Computed values

compound; space group; case; method; formation energy [eV]
hafnium zirconium tin sulfide HfZr₂SnS₈; C2/m, No. 12; neutral vacancy on the sulfur sublattice (next to 1 Hf, 1 Sn and 1 Zr), 24-site supercell, all Δμ = 0 relative to the elemental phases; PBE; 1.2